r2SCAN predicts that an O atom (bonded to 2 In and 2 Zn; 2.66 Å from the defect) at interstitial H (charge +1; as a hydroxyl; nearest metals Zn at 2.4 Å, In at 2.5 Å, In at 2.6 Å, In at 2.7 Å and In at 2.7 Å) in amorphous In-Ga-Zn-O (In:Ga:Zn = 4:1:1) (remark: not checked against measurements; a learned potential made the glass; without the cell's charged background, about 0.2 eV higher per unit of positive charge; with the core hole its sign may differ) has an initial-state O 1s binding-energy shift (relative to its element's mean in the defect-free film) of -0.51 eV and an initial-state O 1s binding-energy shift (relative to the same atom without the defect) of -0.07 eV.
r2SCAN gives an O atom (bonded to 3 In and 1 Zn; 2.23 Å from the defect) at an O vacancy holding two H (charge 0; as two H on metals; the missing O was bonded to 3 In and 1 Zn; nearest metals In at 2.1 Å, Zn at 2.3 Å, In at 2.5 Å, In at 2.6 Å and Zn at 3.4 Å) in amorphous In-Ga-Zn-O (In:Ga:Zn = 1:1:2) (remark: not checked against measurements; a learned potential made the glass; includes a lasting rearrangement of the glass; with the core hole its sign may differ) an initial-state O 1s binding-energy shift (relative to its element's mean in the defect-free film) of -0.13 eV and an initial-state O 1s binding-energy shift (relative to the same atom without the defect) of 0.07 eV.
r2SCAN gives an O atom (bonded to 2 Ga and 1 Zn; 3.90 Å from the defect) at interstitial H (charge +1; as a hydroxyl; nearest metals Zn at 2.4 Å, Zn at 2.4 Å, Zn at 2.5 Å, Ga at 2.6 Å and Ga at 2.7 Å) in amorphous Ga-Zn-O with Ga:Zn = 1:1 (remark: not checked against measurements; a learned potential made the glass; includes a lasting rearrangement of the glass; without the cell's charged background, about 0.2 eV higher per unit of positive charge; with the core hole its sign may differ) an initial-state O 1s binding-energy shift (relative to its element's mean in the defect-free film) of 0.31 eV and an initial-state O 1s binding-energy shift (relative to the same atom without the defect) of 0.66 eV.
r2SCAN predicts that an O atom (of a hydroxyl; neighbours Zn at 2.05 Å (which has 4 O), In at 2.39 Å (4 O), In at 2.64 Å (6 O); H at 0.977 Å; 0.98 Å from the defect) at interstitial H (charge -1; as a hydroxyl; nearest metals Zn at 2.3 Å, Zn at 2.5 Å, In at 2.6 Å, In at 2.6 Å and In at 2.9 Å) in amorphous In-Ga-Zn-O (In:Ga:Zn = 3:1:2) (remark: not checked against measurements; a learned potential made the glass; it may ionize in a larger cell; metals trap two of the electrons, and in HSE06 such forms are almost never as stable as charge +1; without the cell's charged background, about 0.2 eV higher per unit of positive charge; with the core hole its sign may differ) has an initial-state O 1s binding-energy shift (relative to its element's mean in the defect-free film) of 0.41 eV and an initial-state O 1s binding-energy shift (relative to the same atom without the defect) of 1.12 eV.
r2SCAN predicts that an O atom (bonded to 2 Ga and 1 Zn; 3.02 Å from the defect) at an O vacancy holding two H (charge +2; as one H on metal and a hydroxyl; the missing O was bonded to 2 Ga and 1 Zn; nearest metals Ga at 1.9 Å, Ga at 2.0 Å, Zn at 2.9 Å, Ga at 3.3 Å and Ga at 3.3 Å) in amorphous In-Ga-Zn oxide (In:Ga:Zn = 1:3:2) (remark: not checked against measurements; a learned potential made the glass; without the cell's charged background, about 0.2 eV higher per unit of positive charge; with the core hole its sign may differ) has an initial-state O 1s binding-energy shift (relative to its element's mean in the defect-free film) of 0.77 eV and an initial-state O 1s binding-energy shift (relative to the same atom without the defect) of 0.49 eV.
r2SCAN predicts that an O atom (neighbours Ga at 1.83 Å (which has 3 O), Zn at 1.90 Å (4 O), Zn at 2.02 Å (5 O); 2.44 Å from the defect) at an O vacancy holding one H (charge -1; as H on metal; the missing O was bonded to 2 Ga and 1 Zn; nearest metals Ga at 1.8 Å, Zn at 1.9 Å, Ga at 2.7 Å, Ga at 3.1 Å and Ga at 3.4 Å) in amorphous In-Ga-Zn-O (In:Ga:Zn = 1:1:4) (remark: not checked against measurements; a learned potential made the glass; it may ionize in a larger cell; metals trap two of the electrons, and in HSE06 such forms are almost never as stable as charge +1; without the cell's charged background, about 0.2 eV higher per unit of positive charge; with the core hole its sign may differ) has an initial-state O 1s binding-energy shift (relative to its element's mean in the defect-free film) of -0.72 eV and an initial-state O 1s binding-energy shift (relative to the same atom without the defect) of -0.37 eV.
r2SCAN gives an O atom (bonded to 1 In and 2 Zn; 3.66 Å from the defect) at interstitial H (charge -1; as H on metal; nearest metals Zn at 1.8 Å, In at 2.0 Å, Ga at 2.8 Å, Ga at 3.1 Å and In at 3.2 Å) in amorphous InGaZnO4 (remark: not checked against measurements; a learned potential made the glass; usually not the lowest form at this charge; without the cell's charged background, about 0.2 eV higher per unit of positive charge; with the core hole its sign may differ) an initial-state O 1s binding-energy shift (relative to its element's mean in the defect-free film) of -0.59 eV and an initial-state O 1s binding-energy shift (relative to the same atom without the defect) of 0.06 eV.
r2SCAN predicts that an O atom (bonded to 3 In; 3.16 Å from the defect) at an O vacancy holding one H (charge +1; as H on metal; the missing O was bonded to 2 In and 1 Ga; nearest metals Ga at 1.6 Å, In at 2.2 Å, In at 2.6 Å, In at 3.2 Å and In at 3.6 Å) in amorphous In-Ga-Zn oxide (In:Ga:Zn = 3:1:1) (remark: not checked against measurements; a learned potential made the glass; without the cell's charged background, about 0.2 eV higher per unit of positive charge; with the core hole its sign may differ) has an initial-state O 1s binding-energy shift (relative to its element's mean in the defect-free film) of 0.25 eV and an initial-state O 1s binding-energy shift (relative to the same atom without the defect) of 0.27 eV.